Calculated properties

Within HSE, the Sc_Al defect in tetragonal InAlP₂ (P-4m2, #115) is found to have a minimum Sc–P interatomic distance in charge state 0 of 2.53 Å and a displacement of Sc from the lattice site in charge state 0 of 0.01 Å.